First-principles data

Cu, (0001)-oriented film, approximately 13 Å thick, with Rh on the outermost Cu sites / DFT-LDA / density of states N(E) averaged over approximately E_F ± 0.2 eV 0.962 states/eV per atom
half-Heusler SnCuMg, (1 1 0) slab, film thickness 8.7 Å / DFT (PBEsol) (remark: doubtful) / density of states N(E) averaged over approximately E_F ± 0.2 eV 0.551 states/eV per atom
TiVS2, (010) film, about 12 Å thick (on the ordered crystal's own axes), with Cr for the outermost Ti / rVV10 (remark: doubtful) / density of states N(E) averaged over approximately E_F ± 0.2 eV 0.591 states/eV per atom / spin polarisation near the Fermi level 8.71 % / maximum local spin moment 2.581 μ_B
MgBi in P-6m2, (11-20) surface, 9.1 Å film / DFT-LDA / density of states N(E) averaged over approximately E_F ± 0.2 eV 0.333 states/eV per atom